Crystal & Symmetry & Case & Method & Result & observed \\
\hline
NiAs-type ScTe & - & (0001) plane strained biaxially by +3% & PBEsol & lowest optical phonon frequency at Γ (imaginary shown as negative) 119.1 1/cm & - \\
NbS2 & - & two-dimensional (2D) nanosheet & SevenNet-l3i5 (machine-learned potential) & lowest optical phonon frequency at Γ (imaginary shown as negative) 143.4 1/cm & - \\
cubic BiCa6N2Sn & Fm-3m, No. 225 & - & PET-OMat-S (machine-learned potential) & lowest optical phonon frequency at Γ (imaginary shown as negative) 78.89 1/cm & - \\
tetragonal PbTiO3 & P4mm & - & PBE & lowest optical phonon frequency at Γ (imaginary shown as negative) 94.91 1/cm; mean electronic dielectric constant ε∞ 6.149 & electronic permittivity = 7 (300 K) \\
hcp Ni & - & +0.8% [1-100] uniaxial strain & PBEsol & lowest optical phonon frequency at Γ (imaginary shown as negative) 142.1 1/cm & - \\
Zn6S2Se3Te & P3m1 & - & PET-OMAD-S+D3(BJ) (machine-learned potential) & lowest optical phonon frequency at Γ (imaginary shown as negative) 30.48 1/cm & - \\
hexagonal CLi2S3 & P6_3/mcm, No. 193 & - & PBE & lowest optical phonon frequency at Γ (imaginary shown as negative) 64.08 1/cm & - \\
monoclinic LaO8Ta2Y & C2, No. 5 & - & SevenNet-0 (machine-learned potential) & lowest optical phonon frequency at Γ (imaginary shown as negative) 97.01 1/cm & - \\
rhombohedral AsSb3 & R-3m, No. 166 & - & PET-OMAD-S (machine-learned potential) & lowest optical phonon frequency at Γ (imaginary shown as negative) 51.38 1/cm & - \\
1T-PtTe2 & - & (10-10) plane strained biaxially by +1% & PBE+D3(BJ) & lowest optical phonon frequency at Γ (imaginary shown as negative) 100.3 1/cm & - \\
trigonal Hg2S3Zn & P3m1, No. 156 & - & PBE & lowest optical phonon frequency at Γ (imaginary shown as negative) 23.21 1/cm & - \\
orthorhombic ordered Ge0.5Si0.5O2 & Cmmm, No. 65 & at 6 GPa & PBEsol & lowest optical phonon frequency at Γ (imaginary shown as negative) 172.7 1/cm; mean electronic dielectric constant ε∞ 3.825 & - \\
tetragonal Co2NiRuSi8 & P4/mmm, No. 123 & - & SevenNet-l3i5 (machine-learned potential) & lowest optical phonon frequency at Γ (imaginary shown as negative) 94.38 1/cm & - \\
cubic Hg2Nb2O7 & Fd-3m, No. 227 & (001) plane strained biaxially by +1% & PBEsol & lowest optical phonon frequency at Γ (imaginary shown as negative) -118.7 1/cm & - \\
Na2TiWO6 & R3 & - & PET-OMAD-S (machine-learned potential) & lowest optical phonon frequency at Γ (imaginary shown as negative) 68.56 1/cm & - \\
2H-Au & - & (11-20) plane strained biaxially by +0.5% & EAM (force field) & lowest optical phonon frequency at Γ (imaginary shown as negative) 47.87 1/cm & - \\
tetragonal KMgSb & P4/nmm, No. 129 & - & PET-OMat-S (machine-learned potential) & lowest optical phonon frequency at Γ (imaginary shown as negative) 73.58 1/cm & - \\
tetragonal ordered Mg0.5Cd2.5As2 & P-42m, No. 111 & - & PET-OMAD-S (machine-learned potential) & lowest optical phonon frequency at Γ (imaginary shown as negative) -60.96 1/cm & - \\
Ba4TlCdSn2 & R-3m & on the lattice of Ba4HgCdSn2 & PBE & lowest optical phonon frequency at Γ (imaginary shown as negative) 33.15 1/cm & - \\
monoclinic CaH4MgO4 & C2/m, No. 12 & - & PBE+D3(BJ) & lowest optical phonon frequency at Γ (imaginary shown as negative) -327.6 1/cm; mean electronic dielectric constant ε∞ 2.715; isotropically averaged refractive index n(λ → ∞) 1.648 & - \\
rhombohedral CdInO4Sc & R3m, No. 160 & at 5 GPa & PBEsol & lowest optical phonon frequency at Γ (imaginary shown as negative) 51.67 1/cm; mean electronic dielectric constant ε∞ 4.909; isotropically averaged refractive index n(λ → ∞) 2.216 & - \\
tetragonal AlAsLaZn2 & P4/nmm, No. 129 & - & PET-OMat-S (machine-learned potential) & lowest optical phonon frequency at Γ (imaginary shown as negative) 40.87 1/cm & - \\
Nb2AsP & Imm2 & +1% uniaxial strain along [100], other dimensions held & PBE & lowest optical phonon frequency at Γ (imaginary shown as negative) 152.1 1/cm & - \\
Cu2InAlO4 & C2/m & +1% biaxial strain in the (001) plane, other dimensions held & PBEsol & lowest optical phonon frequency at Γ (imaginary shown as negative) 104.8 1/cm & - \\